formula	symmetry	method	result
DyRhIn	P-62m, hexagonal	r²SCAN	E_form -0.86 eV/atom
KTaTe2	P63/mmc, hexagonal	r²SCAN+rVV10	modulus of elasticity in shear 34 GPa; Young's modulus E 83 GPa